Computed values

| formula | space group | case | functional | remark | volume [Å³/atom] |
|---|---|---|---|---|---|
| cobalt metastannate (CoSnO3) | R-3, rhombohedral | - | PBEsol | not the ground state | 11.2 |
| ordered Mg0.25Zn0.75O | P-43m, cubic | under uniaxial strain of -1.5% in the [001] direction | PBE | - | 12.3 |